Formula & Symmetry & System & Theory & Result \\
\hline
TaSi$_2$ & P6$_2$22 & suspended 1.18 nm diameter [2$\bar{1}$$\bar{1}$0]-oriented nanowire, 36 atoms per repeat, as Ta12Si24 & DFT (r2SCAN) & share of the bulk's bonds lost in the ideal cut (bonds of up to 3.13 Å) 21 %; share of undercoordinated atoms in the ideal cut 69 % \\
Al$_3$Hf & I4/mmm & suspended 0.48 nm diameter [110]-oriented nanowire, D022 structure, 6 atoms per repeat, as Al4Hf2 & DFT (r2SCAN) & share of the bulk's bonds lost in the ideal cut (bonds of up to 3.33 Å) 56 %; share of undercoordinated atoms in the ideal cut 100 % \\